First-principles data

Calculations on Mg3ZnO4 [Pm-3m] with LAK yield a calculated direct band gap of 4.527 eV.
Calculations on ordered Ge1.5Si1.5N4 [R3, rhombohedral] with RPBE yield a calculated E_g of 3.21 eV.
With r2SCAN meta-GGA, we obtain for In4BP5 [Cm, monoclinic] an a of 13.12 Å, a unit-cell edge length b of 3.960 Å, a c lattice constant of 9.784 Å, a density ρ of 4.638 g/cm3, an average distance from each atom to its closest neighbor of 2.330 Å and a conventional unit cell angle β of 118.3 °.
With DFT (PBE), we obtain for Ga3AlN2As2 [Cmm2, orthorhombic] a near-Fermi-level density of states (DOS, window half-width ≈ 0.2 eV) of 0.123 states/eV per atom.
With GFN1-xTB (tight binding), we obtain for WMoS4 [P-6m2] (+3% biaxial strain in the (0001) plane) (remark: doubtful: it relaxed to a cell whose proportions differ from the given one's by over 8%) a strain energy of 19.63 meV atom⁻¹ and a mean in-plane normal stress in the tension-positive convention of 5.788 GPa.
With PET-OMat-S (machine-learned potential), we obtain for Ta4WC5 [R-3m, rhombohedral] a volume per atom of 11.1 Å^3/atom.
Calculations on ordered KCl0.75Br0.25 [R-3m, rhombohedral] with DFT (PBEsol) yield a calculated direct band gap of 4.546 eV.
Calculations on CsTlI2 [P-3m1, trigonal] with PET-MAD-S 1.6 (machine-learned potential) yield a bulk modulus of 12 GPa.
Calculations on Al3P2As [P-3m1, trigonal] (biaxially strained by +3% in the (0001) plane) with GFN1-xTB (tight binding) yield a strain energy of 11.66 meV atom⁻¹ and a mean in-plane normal stress in the tension-positive convention of 3.736 GPa.
Calculations on Mo3WS8 [Imm2] (-1% biaxial strain in the (010) plane) with GFN1-xTB (tight binding) (remark: doubtful: it relaxed to a cell whose proportions differ from the given one's by over 8%) yield a calculated direct band gap of 1.371 eV.
With r2SCAN meta-GGA, we obtain for HfZr3N4 [Cmmm] a near-Fermi-level density of states (DOS, window half-width ≈ 0.2 eV) of 0.332 states/eV per atom.
Calculations on K4FeNi3F12 [Cmmm, orthorhombic] with PBE+U yield a formation energy of -2.70 eV atom⁻¹.